First-principles data

ordered Sn₀.₃Ge₀.₇ (I4̄m2, no. 119) by PET-OMat-S (machine-learned potential) → formation energy 0.06 eV/atom
Cd₂IrO₄ (P2/m, no. 10), with the lattice vectors of Mn₂IrO₄ by GGA-PBEsol → bulk modulus B0 232 GPa